Simulation summary

TeO2 in Pna21 / r2SCAN+rVV10 / formation energy: -1.03 eV atom⁻¹; vs experiment: TeO2 (P41212): formation enthalpy = -77.1 kcal/mol (298 K)
KTlSe2 in I-42d / DFT (r2SCAN) / formation energy: -0.76 eV atom⁻¹
BaAgBr3 in Cmcm / r2SCAN+rVV10 / formation energy: -1.69 eV atom⁻¹
Th2O3Se in P4/nmm / r2SCAN+rVV10 / formation energy: -3.76 eV atom⁻¹
LuTiNbO6 in R3 / hybrid DFT (HSE06) / formation energy: -3.10 eV atom⁻¹
ReAlGe in I4mm, tetragonal / DFT (r2SCAN) / formation energy: -0.26 eV atom⁻¹
KTlTe2 in P63/mmc, hexagonal / r2SCAN+rVV10 / formation energy: -0.61 eV atom⁻¹
Ba2ZrSnO6 in P4/mmm, tetragonal / DFT (r2SCAN) / formation energy: -3.05 eV atom⁻¹
3R-TaS2 in R3m / r2SCAN+rVV10 / formation energy: -1.21 eV atom⁻¹; vs experiment: TaS2 (phase not stated): formation enthalpy = -354 kJ/mol (298.15 K)
Lu2Cd3Sn3 in Fmmm, orthorhombic / DFT (LDA) / formation energy: -0.40 eV atom⁻¹
ordered Na0.5Li0.5I in I-42d, tetragonal / DFT (r2SCAN) / formation energy: -1.39 eV atom⁻¹
Li3PS4 (lithium thiophosphate) in I-42m, tetragonal / DFT (r2SCAN) / formation energy: -1.07 eV atom⁻¹
YGaS2 in R3m / DFT (r2SCAN) / formation energy: -1.50 eV atom⁻¹
K2VF7 in Cmme, orthorhombic / r2SCAN+rVV10 / formation energy: -3.06 eV atom⁻¹
LiYCSe in C2/m / r2SCAN+rVV10 / formation energy: -1.24 eV atom⁻¹
FrUTaO6 in P4122, tetragonal / DFT (r2SCAN) / formation energy: -3.08 eV atom⁻¹
Tl4OF2 in R-3m, rhombohedral / r2SCAN+rVV10 / formation energy: -1.23 eV atom⁻¹
Rb4ZnSbCl3 in P63/mmc, hexagonal / hybrid DFT (HSE06) / formation energy: -1.54 eV atom⁻¹
CaMgC3P in R-3m / r2SCAN+rVV10 / formation energy: -0.54 eV atom⁻¹
CsAgAu2S2 in C2/m, monoclinic / r2SCAN+rVV10 / formation energy: -0.52 eV atom⁻¹
Li4La7Sb5O24 in R3 / DFT (r2SCAN) / formation energy: -2.68 eV atom⁻¹
Na2HgSnTe4 in I-42m, tetragonal / r2SCAN+rVV10 / formation energy: -0.55 eV atom⁻¹
IrSbTe in Pmn21, orthorhombic / r2SCAN+rVV10 / formation energy: -0.48 eV atom⁻¹
elpasolite Cs2KVF6 / r2SCAN+rVV10 / formation energy: -3.27 eV atom⁻¹
3R-copper indium oxide / vdW-DF-cx / formation energy: -1.19 eV atom⁻¹
Na2NiF6 in P321 / DFT (r2SCAN) / formation energy: -2.40 eV atom⁻¹
NaLiCl2 in R-3m / r2SCAN+rVV10 / formation energy: -2.12 eV atom⁻¹
Mg2HgIn in I4/mmm, no spin / DFT (r2SCAN) / formation energy: -0.16 eV atom⁻¹
Na2TlAgF6 in R3 / DFT (r2SCAN) / formation energy: -2.24 eV atom⁻¹
ordered Cs0.5Rb0.5AuH2 in R-3m, rhombohedral / DFT (r2SCAN) / formation energy: -0.28 eV atom⁻¹
CsNbMoO6 in Cc / DFT (r2SCAN) / formation energy: -2.53 eV atom⁻¹
cubic perovskite silver niobate / hybrid DFT (HSE06) / formation energy: -1.92 eV atom⁻¹